Calculated properties

crystal & symmetry & theory & relative change in magnetic moment per unit volumetric strain, (dM/M)/(dV/V) & bulk modulus −V(∂P/∂V) [GPa] \\
\hline
Au1 Hf1 Rh2 & No. 123 & r²SCAN & 5.19 & 218 \\